Simulation summary

formula, system, method, remark, "min. d(H–Ti), adsorbate H to surface Ti [angstrom]"
Si2H6 adsorption on the pristine TiN(111) slab with Ti termination, "intact molecule, surface coverage 1.08 nm^-2", RPBE, "the slab's magnetism is unchecked; at best metastable, as a reacted form is lower in r2SCAN+rVV10", 1.79